First-principles data

Compound; Space group; Case; Functional; Remark; Base-10 logarithm of the solid solubility of nitrogen at 100 °C in atoms per matrix atom; Base-10 logarithm of the solid solubility of nitrogen at 400 °C in atoms per matrix atom; Base-10 logarithm of the solid solubility of nitrogen at 800 °C in atoms per matrix atom
cubic Au; Fm-3m, #225; interstitial N atom (N_i), in equilibrium with NH3 and H2 at 1 bar each, compound phases excluded; PBEsol on rescaled r2SCAN geometries; the same calculation in r2SCAN missed its lab check on heats of solution; -59.7; -32.4; -19.5
Os; P63/mmc; interstitial N, under 1 bar each of NH3 and H2, if no compound forms; RPBE on rescaled r2SCAN geometries; the same calculation in r2SCAN missed its lab check on heats of solution; -53.1; -28.9; -17.6